Task: estimate the DFT-r2SCAN result for a neutral Mg vacancy (V_Mg) (next to 4 Mg and 12 Zn) in CaMg3Zn8 (space group Cm, monoclinic) (36-site supercell).
Answer: mean outward shift of the defect site's first shell of neighbours -0.030 Å and largest shift of a host atom 0.207 Å

Task: estimate the DFT-r2SCAN result for a neutral Ru-on-Zn antisite (site 4 of 4) in Ru2CuZn9 (space group P4/mmm) (48-atom cell, from the pure elements).
Answer: formation energy 0.68 eV

Q: What does PBEsol+DMFT give for a Br atom occupying a S lattice site (Br_S) in InSTi2 (space group R-3m, rhombohedral) (x_Br = 14.3%)?
A: The largest lasting moment of a d shell in the paramagnet is 0.287 μB and the largest instantaneous moment of a d shell is 1.713 μB.

Task: estimate the SOGGA result for a neutral Ni vacancy in IrRhNiAl3 (space group P3m1) (36-atom cell).
Answer: density of states within about 0.4 eV of the Fermi level 0.437 states/eV per atom

Q: What does HSE12s give for a neutral Mg vacancy (V_Mg) (site 1 of 3) in Cd3Mg3Se4Te2 (space group P1, triclinic) (24-site supercell) (remark: doubtful)?
A: The net spin moment of the cell is 2 μB.

Q: What does DFT-r2SCAN give for a neutral Ga vacancy (6-fold site) in MgZnGa4O8 (space group R3m) (56-atom cell)?
A: The mean outward shift of the defect site's first shell of neighbours is 0.150 Å and the largest shift of a host atom is 0.171 Å.

Q: What does DFT-HSE06 give for Al3As5B2(100) surface (space group I-4m2, tetragonal) (slab thickness = 3.7 Å)?
A: The calculated smallest direct gap is 2.146 eV.

Q: What does DFT (LDA) give for the (0001) face of Cr3C2 (chrome carbide) (space group R-3c, rhombohedral) (slab thickness = 6.8 Å)?
A: The electron affinity is 5.99 eV.